ωB97X-D3(BJ) run on first-order saddle point on the gas-phase protolysis pathway from HfCl₄ + HBr to HfBrCl₃ + HCl, singlet path finished: Hf-Cl distance (breaking bond) = 2.55 Å, Hf-Cl Mayer bond order (breaking bond) = 0.63, H-Br distance (breaking bond) = 1.69 Å, H-Br Mayer bond order (breaking bond) = 0.46, Hf-Br distance (forming bond) = 2.73 Å, Hf-Br Mayer bond order (forming bond) = 0.58